r²SCAN molecular dynamics run on hydrogen-terminated Si0.5Ge0.5 (100)-(2×1) with singly capped dimer atoms, modified by adding 3.3 × 10¹⁴ cm⁻² of HF, recoil ejection of SiHF from the surface, recoil: 5.479 eV to whole SiHF, direction: outward normal, Si-Ge bonds to surface: 2, depth of group's Si below highest atom: 3.13 Å, cell: 1.22 nm², temperature: 0 K, one trajectory finished: surface-normal KE of SiHF at 212.54 fs = 0.17 eV, surface-normal KE of SiHF at 275.54 fs = 0.15 eV, surface-normal KE of SiHF at 340.04 fs = 0.14 eV